Simulation summary

According to HSE06, ClO3F (R3m) has a calculated direct gap E_g^dir of 6.94 eV.
According to HSE06, AlOCl (Pca2_1) has a calculated direct gap E_g^dir of 5.63 eV.
At the a learned potential, on a structure that the potential relaxed and DFT didn't level, Li3Pd3InGaGe4 (Pbam) shows a V_MLIP (MLIP-relaxed geometry, not DFT-relaxed) of 15.93 A^3/atom, a MLIP formation energy (MLIP-relaxed structure, no DFT relaxation) of -0.438 eV atom⁻¹ and a MLP-predicted formation energy with respect to competing phases for a structure relaxed by the MLP only, without DFT of 43 meV/atom.
At the r²SCAN level, Te3S (P3_121) shows a formation energy of 0.03 eV atom⁻¹.